Formula; Space group; Case; Functional; Remark; net spin magnetic moment per cell [μB]; Maximum local spin moment [μB]
Li2TaNbO6; R3; neutral F interstitial, 40-atom cell; RPBE; -; 1; 0.151
AlAs3Ga2; P3m1, #156; neutral native As interstitial, 24-atom supercell; PBEsol; doubtful: the moment doesn't fit the electron count, so bands are partly filled on this k-mesh; 0.667; 0.182